Relaxed structures from a DFT study of interstitial H near the interface of pseudomorphic Al0.5Ga0.5N on GaN(0001)

They can include metastable forms and reference structures, such as a clean host or a free molecule. Learned potentials proposed many of the starting structures, and made any amorphous part.

A periodic cell (Al40Ga120HN160, net moment 1 μB), relaxed in r2SCAN:
321
Lattice="12.7344 0 0 0 11.0283 0 0 0 25.6158" pbc="T T T"
N 0.003 1.838 0.719
N 3.188 1.833 0.678
N 6.38 1.84 0.713
N 9.555 1.836 0.673
N 1.591 4.593 0.672
N 4.785 4.597 0.715
N 7.963 4.593 0.673
N 11.15 4.593 0.721
N 0.001 7.348 0.674
N 3.188 7.349 0.719
N 6.371 7.348 0.672
N 9.557 7.351 0.72
N 1.595 10.102 0.715
N 4.778 10.098 0.667
N 7.965 10.108 0.719
N 11.144 10.106 0.674
Ga 1.592 0.912 1.322
Ga 4.789 0.905 1.295
Ga 7.973 0.919 1.338
Ga 11.139 0.912 1.328
Ga 0.009 3.677 1.343
Ga 3.184 3.682 1.309
Ga 6.38 3.68 1.336
Ga 9.551 3.671 1.329
Ga 1.589 6.429 1.328
Ga 4.786 6.437 1.339
Ga 7.959 6.428 1.329
Ga 11.15 6.433 1.343
Ga 3.191 9.188 1.336
Ga 6.369 9.182 1.325
Ga 9.559 9.19 1.342
Ga 12.729 9.182 1.328
N 1.6 0.91 3.287
N 4.809 0.898 3.266
N 7.969 0.918 3.295
N 11.146 0.914 3.291
N 0.011 3.671 3.303
N 3.193 3.674 3.279
N 6.375 3.678 3.294
N 9.555 3.673 3.289
N 1.594 6.428 3.29
N 4.781 6.434 3.296
N 7.961 6.43 3.289
N 11.147 6.429 3.298
N -0.001 9.184 3.289
N 3.187 9.187 3.294
N 6.37 9.185 3.287
N 9.555 9.189 3.297
Ga 3.228 1.814 3.779
Ga -0.001 1.829 3.922
Ga 6.384 1.842 3.912
Ga 9.557 1.839 3.928
Ga 1.599 4.598 3.925
Ga 4.785 4.598 3.92
Ga 7.968 4.597 3.929
Ga 11.147 4.591 3.929
Ga 0 7.347 3.929
Ga 3.186 7.347 3.926
Ga 9.553 7.349 3.928
Ga 6.375 7.35 3.927
Ga 1.591 10.098 3.921
Ga 4.781 10.094 3.916
Ga 7.962 10.107 3.924
Ga 11.143 10.105 3.931
H 2.207 2.4 5.507
N 3.055 1.911 5.838
N 0.006 1.827 5.894
N 9.541 1.842 5.886
N 6.341 1.851 5.876
N 1.606 4.587 5.896
N 4.8 4.619 5.884
N 7.963 4.6 5.887
N 11.148 4.588 5.888
N 3.183 7.349 5.887
N 12.728 7.34 5.886
N 6.37 7.367 5.885
N 9.55 7.353 5.886
N 1.579 10.075 5.885
N 4.751 10.126 5.879
N 7.951 10.117 5.883
N 11.137 10.108 5.889
Ga 4.825 0.892 6.541
Ga 7.956 0.922 6.524
Ga 11.124 0.917 6.527
Ga 6.38 3.69 6.533
Ga 9.552 3.679 6.528
Ga 12.73 3.675 6.542
Ga 1.584 6.44 6.529
Ga 7.96 6.439 6.527
Ga 11.135 6.426 6.528
Ga 4.787 6.459 6.53
Ga 3.175 9.177 6.534
Ga 6.367 9.197 6.525
Ga 9.542 9.19 6.526
Ga 12.71 9.166 6.53
Ga 1.5 0.81 6.605
Ga 3.235 3.804 6.604
N 1.579 0.908 8.517
N 4.751 0.933 8.463
N 7.945 0.924 8.48
N 11.134 0.92 8.482
N 3.187 3.689 8.515
N 6.364 3.682 8.486
N 9.547 3.678 8.483
N 12.733 3.675 8.494
N 1.587 6.434 8.484
N 4.773 6.438 8.487
N 7.954 6.438 8.482
N 11.137 6.432 8.485
N 3.175 9.19 8.487
N 6.356 9.2 8.478
N 9.542 9.193 8.483
N 12.726 9.188 8.485
Ga 3.17 1.845 9.133
Ga 6.36 1.847 9.125
Ga 9.542 1.842 9.121
Ga 12.712 1.841 9.141
Ga 1.579 4.606 9.139
Ga 4.788 4.609 9.148
Ga 7.961 4.602 9.123
Ga 11.134 4.597 9.127
Ga 3.178 7.35 9.129
Ga 6.367 7.361 9.122
Ga 9.545 7.355 9.123
Ga 12.727 7.351 9.125
Ga 1.581 10.088 9.149
Ga 4.765 10.109 9.123
Ga 7.951 10.113 9.122
Ga 11.134 10.11 9.123
N 3.178 1.842 11.078
N 6.354 1.839 11.078
N 9.545 1.841 11.075
N 12.723 1.838 11.091
N 1.588 4.599 11.085
N 4.771 4.598 11.095
N 7.956 4.599 11.076
N 11.135 4.595 11.084
N 3.176 7.352 11.085
N 6.364 7.358 11.076
N 9.543 7.353 11.081
N 12.731 7.354 11.079
N 1.582 10.105 11.095
N 4.77 10.116 11.073
N 7.95 10.111 11.079
N 11.138 10.112 11.077
Ga 1.585 0.92 11.717
Ga 4.766 0.92 11.726
Ga 7.953 0.921 11.71
Ga 11.13 0.917 11.725
Ga 3.177 3.679 11.728
Ga 6.367 3.679 11.716
Ga 9.543 3.676 11.722
Ga 12.728 3.679 11.718
Ga 1.584 6.436 11.727
Ga 4.774 6.441 11.717
Ga 7.952 6.435 11.721
Ga 11.137 6.435 11.712
Ga 3.181 9.191 11.717
Ga 6.36 9.193 11.721
Ga 9.545 9.192 11.71
Ga 12.722 9.187 11.728
N 1.62 0.939 13.667
N 4.74 0.902 13.689
N 7.986 0.939 13.662
N 11.106 0.901 13.69
N 0.028 3.696 13.668
N 3.149 3.659 13.691
N 6.397 3.695 13.666
N 9.516 3.659 13.688
N 1.557 6.417 13.692
N 7.924 6.416 13.688
N 4.804 6.454 13.668
N 11.171 6.452 13.665
N 3.213 9.21 13.667
N 6.332 9.174 13.687
N 9.578 9.21 13.663
N 12.698 9.172 13.692
Al 3.18 1.839 14.272
Ga 6.366 1.84 14.282
Al 9.546 1.839 14.269
Ga 12.731 1.839 14.282
Al 1.589 4.596 14.271
Ga 4.775 4.597 14.282
Al 7.957 4.597 14.269
Ga 11.14 4.597 14.282
Ga 3.182 7.354 14.284
Al 6.365 7.354 14.269
Ga 9.549 7.354 14.28
Al 12.73 7.353 14.271
Ga 1.589 10.11 14.282
Al 4.773 10.111 14.271
Ga 7.957 10.112 14.28
Al 11.138 10.11 14.27
N 3.148 1.819 16.165
N 9.515 1.819 16.163
N 0.027 1.855 16.24
N 6.395 1.855 16.24
N 1.557 4.576 16.165
N 4.803 4.613 16.24
N 7.924 4.577 16.163
N 11.17 4.613 16.24
N 6.332 7.334 16.164
N 12.699 7.333 16.165
N 3.211 7.37 16.241
N 9.578 7.37 16.238
N 1.619 10.127 16.24
N 4.74 10.091 16.164
N 7.987 10.127 16.238
N 11.107 10.09 16.164
Al 1.594 0.922 16.803
Ga 4.766 0.915 16.807
Al 7.961 0.922 16.802
Ga 11.132 0.914 16.806
Al 0.002 3.679 16.803
Ga 3.174 3.672 16.807
Al 6.37 3.679 16.802
Ga 9.541 3.672 16.806
Ga 1.582 6.429 16.807
Al 4.778 6.436 16.802
Ga 7.949 6.429 16.806
Al 11.145 6.436 16.802
Al 3.186 9.193 16.803
Ga 6.358 9.186 16.806
Al 9.553 9.193 16.802
Ga 12.724 9.186 16.806
N 1.626 0.939 18.696
N 7.994 0.939 18.695
N 0.035 3.696 18.696
N 6.402 3.696 18.695
N 4.81 6.453 18.695
N 11.177 6.453 18.695
N 3.218 9.21 18.696
N 9.585 9.21 18.695
N 4.743 0.9 18.766
N 11.11 0.9 18.765
N 3.151 3.657 18.766
N 9.518 3.657 18.765
N 1.559 6.414 18.766
N 7.927 6.414 18.765
N 6.335 9.171 18.765
N 12.702 9.171 18.765
Ga 0.007 1.842 19.333
Al 3.179 1.835 19.332
Ga 6.375 1.842 19.332
Al 9.546 1.835 19.331
Al 1.587 4.592 19.332
Ga 4.783 4.599 19.332
Al 7.955 4.592 19.331
Ga 11.15 4.599 19.332
Al 6.363 7.349 19.331
Al 12.729 7.349 19.332
Ga 3.191 7.356 19.332
Ga 9.558 7.356 19.332
Ga 1.599 10.113 19.333
Al 4.771 10.106 19.332
Ga 7.967 10.113 19.332
Al 11.138 10.106 19.331
N 3.149 1.816 21.224
N 9.517 1.817 21.223
N 1.558 4.573 21.224
N 7.926 4.574 21.222
N 6.333 7.33 21.222
N 12.7 7.33 21.223
N 4.741 10.087 21.224
N 11.108 10.087 21.223
N 0.033 1.855 21.294
N 6.4 1.855 21.294
N 4.808 4.612 21.294
N 11.175 4.612 21.293
N 3.216 7.369 21.293
N 9.584 7.369 21.293
N 1.624 10.126 21.294
N 7.992 10.126 21.292
Al 1.597 0.92 21.861
Ga 4.768 0.913 21.859
Al 7.966 0.92 21.859
Ga 11.135 0.912 21.859
Al 0.005 3.678 21.86
Ga 3.176 3.67 21.859
Al 6.374 3.678 21.859
Ga 9.544 3.67 21.859
Ga 1.584 6.427 21.859
Al 4.781 6.435 21.859
Ga 7.952 6.427 21.859
Al 11.148 6.434 21.861
Al 3.189 9.191 21.859
Ga 6.361 9.183 21.858
Al 9.557 9.191 21.861
Ga 12.726 9.183 21.859
N 1.63 0.938 23.757
N 4.745 0.897 23.82
N 8 0.938 23.753
N 11.111 0.897 23.818
N 0.038 3.695 23.755
N 3.152 3.655 23.82
N 6.408 3.697 23.753
N 9.52 3.654 23.818
N 1.559 6.412 23.818
N 7.928 6.412 23.817
N 4.814 6.454 23.753
N 11.181 6.452 23.755
N 3.222 9.208 23.753
N 6.337 9.168 23.816
N 9.59 9.209 23.755
N 12.701 9.168 23.817
Ga 0.006 1.84 24.381
Al 3.184 1.834 24.389
Ga 6.38 1.841 24.376
Al 9.552 1.835 24.39
Al 1.59 4.593 24.389
Ga 4.786 4.598 24.378
Al 7.961 4.593 24.39
Ga 11.15 4.596 24.384
Al -0.001 7.348 24.391
Al 6.369 7.348 24.39
Ga 3.191 7.352 24.381
Ga 9.559 7.353 24.384
Ga 1.598 10.107 24.378
Al 4.776 10.102 24.384
Ga 7.968 10.11 24.382
Al 11.142 10.105 24.391

A periodic cell (Al40Ga120HN160, charge -1), relaxed in r2SCAN:
321
Lattice="12.7344 0 0 0 11.0283 0 0 0 25.6158" pbc="T T T"
N -0.001 1.839 0.712
N 3.185 1.837 0.666
N 6.373 1.843 0.716
N 9.545 1.841 0.671
N 1.591 4.599 0.667
N 4.78 4.599 0.717
N 7.958 4.594 0.68
N 11.142 4.599 0.717
N 6.366 7.349 0.679
N 3.19 7.358 0.718
N 9.553 7.351 0.725
N 12.728 7.356 0.672
N 1.594 10.109 0.714
N 4.775 10.104 0.67
N 7.961 10.11 0.723
N 11.14 10.104 0.67
Ga 1.598 0.923 1.34
Ga 4.776 0.914 1.325
Ga 11.131 0.914 1.325
Ga 0.005 3.682 1.341
Ga 3.179 3.675 1.329
Ga 9.548 3.675 1.345
Ga 1.587 6.44 1.327
Ga 7.954 6.428 1.343
Ga 6.362 9.185 1.34
Ga 12.731 9.191 1.342
Ga 7.965 0.923 1.35
Ga 6.37 3.681 1.357
Ga 4.779 6.435 1.357
Ga 11.15 6.435 1.357
Ga 3.188 9.198 1.354
Ga 9.557 9.192 1.352
N 1.594 0.925 3.279
N 4.79 0.909 3.268
N 7.961 0.917 3.299
N 11.124 0.909 3.267
N 0.003 3.679 3.281
N 3.181 3.677 3.273
N 6.364 3.679 3.307
N 9.554 3.677 3.3
N 4.773 6.431 3.307
N 7.957 6.428 3.298
N 11.149 6.431 3.307
N 1.59 6.457 3.27
N 0.001 9.2 3.296
N 3.183 9.202 3.303
N 6.367 9.182 3.295
N 9.551 9.185 3.302
Ga 3.198 1.833 3.908
Ga 6.366 1.836 3.933
Ga 9.552 1.837 3.937
Ga 12.72 1.832 3.904
Ga 1.593 4.616 3.909
Ga 7.96 4.591 3.945
Ga 6.365 7.346 3.943
Ga 9.553 7.345 3.939
Ga 0.004 7.363 3.94
Ga 3.18 7.362 3.937
Ga 4.779 10.112 3.937
Ga 7.958 10.105 3.935
Ga 11.141 10.112 3.937
Ga 4.758 4.587 3.958
Ga 11.159 4.587 3.958
Ga 1.591 10.131 3.957
N 3.258 1.799 5.821
N 12.66 1.798 5.818
N 1.593 4.686 5.822
N 6.382 1.837 5.888
N 9.536 1.838 5.89
N 4.74 4.577 5.91
N 7.96 4.587 5.899
N 11.177 4.577 5.91
N 6.366 7.338 5.897
N 9.552 7.338 5.895
N 3.19 7.381 5.892
N 12.728 7.381 5.893
N 4.79 10.099 5.89
N 7.959 10.101 5.892
N 11.128 10.099 5.891
N 1.592 10.158 5.909
Ga 4.794 0.911 6.511
Ga 7.958 0.917 6.526
Ga 11.125 0.911 6.511
Ga 6.346 3.677 6.525
Ga 9.571 3.677 6.525
Ga 4.76 6.417 6.525
Ga 7.959 6.423 6.528
Ga 11.157 6.417 6.525
Ga 1.592 6.463 6.511
Ga 0.009 9.22 6.526
Ga 3.174 9.219 6.526
Ga 6.368 9.177 6.525
Ga 9.55 9.177 6.525
Ga 1.591 1.047 6.558
Ga 0.107 3.617 6.558
Ga 3.077 3.618 6.558
H 1.59 2.759 7.19
N 1.591 0.872 8.544
N 4.773 0.921 8.479
N 7.958 0.92 8.488
N 11.145 0.921 8.479
N 3.225 3.701 8.541
N 6.373 3.677 8.489
N 9.544 3.677 8.487
N 12.693 3.701 8.544
N 1.592 6.431 8.479
N 4.783 6.439 8.489
N 7.959 6.435 8.488
N 11.134 6.439 8.49
N 3.187 9.182 8.491
N 6.369 9.194 8.485
N 9.549 9.194 8.487
N 12.73 9.183 8.489
Ga 0.009 1.844 9.118
Ga 3.175 1.845 9.116
Ga 6.362 1.839 9.113
Ga 9.556 1.841 9.111
Ga 1.593 4.585 9.115
Ga 4.793 4.606 9.133
Ga 7.96 4.594 9.113
Ga 11.122 4.606 9.133
Ga 0 7.346 9.11
Ga 3.184 7.345 9.113
Ga 6.369 7.358 9.114
Ga 9.549 7.357 9.116
Ga 1.591 10.086 9.133
Ga 4.772 10.114 9.111
Ga 7.958 10.112 9.115
Ga 11.147 10.114 9.111
N 3.188 1.838 11.084
N 6.365 1.838 11.08
N 9.553 1.84 11.075
N 12.729 1.836 11.09
N 1.594 4.599 11.084
N 4.784 4.6 11.1
N 7.961 4.598 11.076
N 11.128 4.601 11.1
N 3.183 7.348 11.081
N 0 7.351 11.075
N 6.371 7.357 11.076
N 9.546 7.354 11.081
N 1.589 10.094 11.1
N 4.777 10.111 11.075
N 7.956 10.11 11.079
N 11.144 10.111 11.075
Ga 1.593 0.916 11.698
Ga 4.773 0.919 11.713
Ga 7.96 0.922 11.7
Ga 11.141 0.919 11.713
Ga 3.184 3.677 11.709
Ga 6.372 3.677 11.708
Ga 9.545 3.675 11.718
Ga 12.732 3.679 11.698
Ga 1.589 6.432 11.713
Ga 4.779 6.438 11.707
Ga 7.957 6.433 11.712
Ga 11.141 6.438 11.708
Ga 3.187 9.187 11.706
Ga 6.365 9.192 11.711
Ga 9.552 9.194 11.701
Ga 12.729 9.185 11.716
N 1.623 0.937 13.661
N 4.746 0.901 13.686
N 7.991 0.938 13.659
N 11.11 0.901 13.686
N 0.03 3.696 13.661
N 3.154 3.659 13.685
N 6.401 3.694 13.665
N 9.517 3.657 13.689
N 1.56 6.418 13.687
N 7.928 6.416 13.685
N 4.808 6.455 13.665
N 11.173 6.455 13.665
N 3.218 9.208 13.664
N 6.337 9.174 13.684
N 9.582 9.21 13.66
N 12.7 9.172 13.688
Ga 0.002 1.84 14.269
Al 3.184 1.839 14.258
Ga 6.369 1.839 14.273
Al 9.551 1.838 14.262
Al 1.592 4.596 14.258
Ga 4.777 4.596 14.271
Al 7.959 4.596 14.264
Ga 11.144 4.596 14.271
Al 0 7.353 14.263
Ga 3.185 7.353 14.274
Al 6.368 7.354 14.262
Ga 9.551 7.355 14.273
Ga 1.593 10.111 14.27
Al 4.777 10.11 14.262
Ga 7.96 10.112 14.271
Al 11.142 10.11 14.261
N 3.151 1.82 16.157
N 9.517 1.819 16.159
N 0.029 1.856 16.233
N 6.398 1.856 16.235
N 1.559 4.577 16.157
N 4.806 4.613 16.234
N 7.926 4.578 16.16
N 11.172 4.613 16.234
N 6.335 7.335 16.159
N 12.702 7.334 16.16
N 3.213 7.37 16.236
N 9.58 7.371 16.235
N 1.622 10.127 16.233
N 4.743 10.091 16.159
N 7.989 10.128 16.233
N 11.109 10.091 16.159
Al 1.596 0.922 16.793
Ga 4.768 0.916 16.799
Al 7.963 0.922 16.796
Ga 11.135 0.916 16.799
Al 0.004 3.679 16.793
Ga 3.176 3.672 16.797
Al 6.372 3.68 16.795
Ga 9.543 3.672 16.799
Ga 1.584 6.429 16.799
Al 4.78 6.437 16.795
Ga 7.951 6.43 16.801
Al 11.146 6.437 16.795
Al 3.188 9.194 16.795
Ga 6.36 9.187 16.8
Al 9.555 9.194 16.796
Ga 12.727 9.187 16.799
N 1.627 0.941 18.688
N 7.994 0.94 18.69
N 0.035 3.698 18.688
N 6.403 3.697 18.689
N 4.811 6.455 18.689
N 11.177 6.455 18.689
N 3.219 9.212 18.689
N 9.586 9.211 18.69
N 4.744 0.901 18.759
N 11.11 0.901 18.759
N 3.152 3.659 18.759
N 9.519 3.658 18.76
N 1.56 6.415 18.759
N 7.927 6.416 18.76
N 6.336 9.172 18.76
N 12.702 9.173 18.759
Ga 0.008 1.843 19.328
Al 3.179 1.837 19.327
Ga 6.375 1.843 19.329
Al 9.546 1.836 19.328
Al 1.588 4.593 19.327
Ga 4.783 4.601 19.328
Al 7.955 4.594 19.328
Ga 11.15 4.601 19.328
Ga 3.192 7.357 19.328
Al 6.363 7.35 19.329
Ga 9.558 7.357 19.33
Al 12.73 7.35 19.327
Ga 1.6 10.115 19.327
Al 4.771 10.108 19.328
Ga 7.967 10.114 19.33
Al 11.138 10.108 19.328
N 3.149 1.818 21.217
N 9.515 1.819 21.218
N 1.556 4.576 21.218
N 7.924 4.576 21.219
N 6.333 7.332 21.219
N 12.699 7.332 21.218
N 4.741 10.089 21.218
N 11.106 10.089 21.218
N 0.031 1.857 21.288
N 6.399 1.858 21.289
N 4.808 4.615 21.288
N 11.174 4.615 21.288
N 3.216 7.371 21.288
N 9.582 7.371 21.29
N 1.623 10.128 21.287
N 7.991 10.128 21.29
Al 1.597 0.923 21.859
Ga 4.767 0.915 21.86
Al 7.964 0.922 21.861
Ga 11.133 0.915 21.86
Al 0.004 3.68 21.86
Ga 3.175 3.672 21.859
Al 6.373 3.68 21.861
Ga 9.541 3.672 21.86
Ga 1.583 6.43 21.86
Al 4.781 6.437 21.861
Ga 7.95 6.429 21.863
Al 11.147 6.437 21.861
Al 3.189 9.194 21.859
Ga 6.359 9.185 21.862
Al 9.555 9.193 21.862
Ga 12.726 9.186 21.859
N 1.628 0.941 23.749
N 3.22 9.213 23.75
N 4.743 0.899 23.814
N 7.995 0.94 23.752
N 11.107 0.899 23.814
N 0.036 3.699 23.75
N 3.15 3.658 23.813
N 6.405 3.699 23.752
N 9.516 3.658 23.815
N 1.558 6.417 23.815
N 7.925 6.413 23.819
N 4.813 6.456 23.752
N 11.178 6.456 23.752
N 6.334 9.169 23.817
N 9.586 9.21 23.754
N 12.7 9.172 23.812
Ga 0.005 1.842 24.384
Al 3.182 1.837 24.392
Ga 6.374 1.844 24.387
Al 9.546 1.839 24.395
Al 1.589 4.596 24.392
Ga 4.782 4.6 24.388
Al 7.956 4.594 24.401
Ga 11.147 4.6 24.388
Ga 3.191 7.358 24.388
Al 6.365 7.35 24.4
Ga 9.557 7.355 24.393
Al 12.73 7.353 24.395
Ga 1.597 10.112 24.386
Al 4.773 10.107 24.394
Ga 7.965 10.113 24.391
Al 11.14 10.107 24.394

A periodic cell (Al40Ga120HN160, charge -1), relaxed in r2SCAN:
321
Lattice="12.7344 0 0 0 11.0283 0 0 0 25.6158" pbc="T T T"
N 3.179 1.837 0.658
N 9.547 1.843 0.678
N 6.383 1.851 0.699
N 12.717 1.851 0.7
N 1.59 4.587 0.681
N 4.772 4.588 0.727
N 7.956 4.604 0.68
N 11.14 4.606 0.726
N 3.183 7.332 0.701
N 0 7.358 0.685
N 6.359 7.358 0.685
N 9.55 7.361 0.73
N 1.593 10.112 0.705
N 4.771 10.109 0.66
N 7.953 10.112 0.731
N 11.143 10.11 0.685
Ga 1.582 0.931 1.323
Ga 4.78 0.925 1.311
Ga 11.135 0.92 1.34
Ga 9.543 3.68 1.341
Ga 1.586 6.423 1.343
Ga 7.948 6.44 1.346
Ga 3.187 9.177 1.325
Ga 7.962 0.927 1.352
Ga 0.001 3.681 1.352
Ga 3.175 3.654 1.363
Ga 6.372 3.681 1.352
Ga 4.776 6.43 1.355
Ga 11.148 6.447 1.358
Ga 0.008 9.198 1.365
Ga 6.342 9.198 1.365
Ga 9.554 9.202 1.36
N 1.517 0.963 3.235
N 4.845 0.961 3.226
N 3.183 9.103 3.236
N 7.973 0.924 3.303
N 11.123 0.922 3.296
N 3.179 3.63 3.317
N 6.381 3.691 3.303
N 9.546 3.686 3.3
N 12.719 3.691 3.304
N 1.58 6.407 3.299
N 4.781 6.409 3.306
N 7.953 6.449 3.303
N 11.143 6.451 3.31
N 0.03 9.211 3.317
N 6.327 9.211 3.318
N 9.55 9.203 3.312
Ga 6.381 1.849 3.919
Ga 9.549 1.843 3.937
Ga 12.713 1.849 3.92
Ga 1.599 4.57 3.938
Ga 4.763 4.569 3.935
Ga 7.957 4.612 3.937
Ga 11.139 4.611 3.934
Ga 3.18 7.324 3.919
Ga 0.013 7.372 3.937
Ga 6.35 7.372 3.937
Ga 9.547 7.365 3.936
Ga 7.935 10.111 3.933
Ga 11.161 10.112 3.937
Ga 3.182 1.713 3.97
Ga 1.696 10.171 3.967
Ga 4.665 10.172 3.97
H 3.182 0.001 4.603
N 6.362 1.839 5.889
N 9.548 1.84 5.898
N 12.733 1.839 5.889
N 1.585 4.606 5.901
N 4.776 4.605 5.899
N 7.958 4.594 5.897
N 11.138 4.594 5.895
N 6.373 7.349 5.899
N 12.724 7.349 5.899
N 3.18 7.357 5.889
N 9.547 7.353 5.898
N 7.963 10.111 5.897
N 11.133 10.112 5.899
N 3.181 1.889 5.954
N 1.547 10.087 5.952
N 4.814 10.087 5.954
Ga 1.598 0.915 6.527
Ga 4.762 0.915 6.527
Ga 7.951 0.92 6.522
Ga 11.144 0.92 6.522
Ga 0 3.675 6.522
Ga 3.181 3.702 6.542
Ga 6.36 3.675 6.522
Ga 9.548 3.675 6.524
Ga 1.588 6.443 6.522
Ga 4.773 6.442 6.521
Ga 7.957 6.431 6.525
Ga 11.138 6.431 6.524
Ga 3.18 9.203 6.526
Ga 6.384 9.182 6.542
Ga 9.547 9.194 6.524
Ga 12.712 9.182 6.542
N 1.586 0.922 8.498
N 4.774 0.923 8.496
N 7.955 0.92 8.489
N 11.139 0.92 8.486
N 3.18 3.692 8.506
N 6.364 3.678 8.489
N 9.547 3.676 8.486
N 12.73 3.678 8.489
N 1.587 6.438 8.487
N 4.774 6.438 8.49
N 7.957 6.432 8.488
N 11.137 6.432 8.49
N 3.18 9.19 8.498
N 6.376 9.186 8.506
N 9.547 9.191 8.491
N 12.719 9.186 8.506
Ga 3.181 1.845 9.11
Ga 6.362 1.839 9.117
Ga 9.548 1.839 9.112
Ga 12.73 1.839 9.117
Ga 1.587 4.603 9.119
Ga 4.773 4.601 9.121
Ga 7.957 4.595 9.113
Ga 11.138 4.594 9.116
Ga 3.179 7.354 9.117
Ga 6.367 7.352 9.12
Ga 9.546 7.353 9.117
Ga 12.729 7.352 9.12
Ga 1.584 10.109 9.113
Ga 4.776 10.11 9.11
Ga 7.958 10.111 9.123
Ga 11.137 10.112 9.12
N 3.182 1.842 11.076
N 6.363 1.839 11.082
N 9.549 1.841 11.074
N 12.727 1.839 11.082
N 1.588 4.599 11.079
N 4.772 4.597 11.085
N 7.958 4.598 11.074
N 11.136 4.595 11.08
N 3.178 7.351 11.083
N 6.367 7.353 11.08
N 9.545 7.353 11.081
N 12.732 7.353 11.08
N 1.585 10.109 11.081
N 4.775 10.112 11.076
N 7.955 10.111 11.086
N 11.139 10.114 11.08
Ga 1.59 0.922 11.7
Ga 4.769 0.919 11.71
Ga 7.957 0.923 11.704
Ga 11.136 0.921 11.714
Ga 3.178 3.677 11.711
Ga 6.366 3.679 11.704
Ga 9.545 3.676 11.712
Ga 12.731 3.679 11.704
Ga 1.586 6.434 11.716
Ga 4.773 6.436 11.706
Ga 7.954 6.433 11.714
Ga 11.139 6.435 11.704
Ga 3.181 9.193 11.7
Ga 6.362 9.191 11.712
Ga 9.549 9.193 11.706
Ga 12.729 9.191 11.712
N 1.62 0.94 13.658
N 4.741 0.903 13.682
N 7.988 0.94 13.66
N 11.108 0.903 13.684
N 0.028 3.697 13.66
N 3.149 3.661 13.682
N 6.396 3.697 13.66
N 9.516 3.66 13.682
N 1.557 6.418 13.685
N 7.925 6.416 13.684
N 4.804 6.454 13.661
N 11.17 6.453 13.66
N 3.212 9.211 13.658
N 6.333 9.174 13.683
N 9.579 9.21 13.661
N 12.699 9.174 13.683
Al 3.181 1.84 14.259
Ga 6.365 1.841 14.272
Al 9.548 1.84 14.262
Ga 12.733 1.841 14.272
Al 1.589 4.597 14.261
Ga 4.773 4.598 14.272
Al 7.956 4.597 14.261
Ga 11.14 4.598 14.273
Ga 3.182 7.356 14.273
Al 6.365 7.354 14.261
Ga 9.549 7.354 14.274
Al 12.731 7.354 14.261
Ga 1.59 10.112 14.271
Al 4.772 10.112 14.259
Ga 7.957 10.112 14.273
Al 11.14 10.111 14.261
N 3.148 1.821 16.155
N 9.515 1.821 16.157
N 0.026 1.857 16.232
N 6.394 1.857 16.232
N 1.556 4.578 16.156
N 4.802 4.614 16.232
N 7.923 4.578 16.157
N 11.169 4.615 16.232
N 6.332 7.335 16.157
N 12.698 7.335 16.157
N 3.21 7.372 16.232
N 9.578 7.371 16.233
N 1.618 10.129 16.231
N 4.739 10.092 16.156
N 7.986 10.129 16.232
N 11.106 10.092 16.157
Al 1.593 0.924 16.795
Ga 4.764 0.917 16.799
Al 7.96 0.924 16.796
Ga 11.132 0.917 16.801
Al 0.001 3.681 16.796
Ga 3.173 3.673 16.799
Al 6.369 3.681 16.796
Ga 9.54 3.674 16.802
Ga 1.581 6.431 16.8
Al 4.777 6.438 16.795
Ga 7.948 6.431 16.802
Al 11.144 6.438 16.797
Al 3.185 9.195 16.795
Ga 6.356 9.188 16.8
Al 9.552 9.195 16.796
Ga 12.723 9.188 16.8
N 1.623 0.942 18.687
N 7.992 0.941 18.688
N 0.031 3.699 18.688
N 6.4 3.699 18.688
N 4.808 6.456 18.688
N 11.174 6.456 18.689
N 3.216 9.212 18.688
N 9.583 9.212 18.688
N 4.741 0.903 18.757
N 11.107 0.902 18.758
N 3.148 3.66 18.756
N 9.516 3.66 18.759
N 1.556 6.417 18.758
N 7.925 6.417 18.759
N 6.333 9.174 18.758
N 12.699 9.174 18.758
Ga 0.004 1.845 19.33
Al 3.176 1.838 19.327
Ga 6.373 1.845 19.33
Al 9.543 1.838 19.329
Al 1.584 4.595 19.328
Ga 4.78 4.602 19.329
Al 7.952 4.595 19.331
Ga 11.147 4.603 19.332
Ga 3.188 7.358 19.331
Al 6.36 7.352 19.329
Ga 9.556 7.359 19.334
Al 12.726 7.352 19.33
Ga 1.596 10.116 19.33
Al 4.768 10.108 19.328
Ga 7.964 10.115 19.331
Al 11.135 10.108 19.33
N 3.145 1.82 21.215
N 9.512 1.821 21.218
N 1.553 4.576 21.215
N 7.922 4.579 21.22
N 6.33 7.333 21.218
N 12.695 7.333 21.218
N 4.738 10.09 21.216
N 11.103 10.09 21.218
N 0.027 1.859 21.288
N 6.398 1.859 21.288
N 4.804 4.615 21.285
N 11.17 4.617 21.29
N 3.212 7.37 21.288
N 9.579 7.374 21.292
N 1.62 10.129 21.286
N 7.989 10.129 21.288
Al 1.593 0.924 21.859
Ga 4.764 0.916 21.859
Al 7.963 0.923 21.862
Ga 11.129 0.914 21.862
Al 0.002 3.683 21.862
Ga 3.172 3.674 21.86
Al 6.369 3.683 21.862
Ga 9.539 3.674 21.865
Ga 1.578 6.428 21.863
Al 4.779 6.437 21.863
Ga 7.947 6.431 21.867
Al 11.144 6.44 21.868
Al 3.185 9.194 21.86
Ga 6.357 9.186 21.863
Al 9.553 9.196 21.868
Ga 12.721 9.186 21.863
N 1.623 0.943 23.746
N 3.217 9.21 23.747
N 4.741 0.902 23.809
N 7.997 0.939 23.751
N 11.102 0.899 23.814
N 0.032 3.704 23.751
N 3.146 3.66 23.811
N 6.402 3.705 23.75
N 9.514 3.66 23.82
N 1.55 6.412 23.815
N 7.922 6.419 23.822
N 4.814 6.452 23.752
N 11.176 6.459 23.759
N 6.332 9.171 23.814
N 9.584 9.215 23.76
N 12.695 9.171 23.814
Al 3.178 1.84 24.39
Ga 6.376 1.847 24.38
Al 9.545 1.839 24.4
Ga 12.731 1.847 24.38
Al 1.587 4.593 24.403
Ga 4.776 4.597 24.397
Al 7.953 4.599 24.402
Ga 11.146 4.603 24.395
Ga 3.187 7.349 24.382
Al 6.36 7.355 24.406
Ga 9.553 7.36 24.399
Al 12.73 7.355 24.406
Ga 1.594 10.114 24.384
Al 4.771 10.108 24.391
Ga 7.959 10.114 24.4
Al 11.139 10.109 24.405
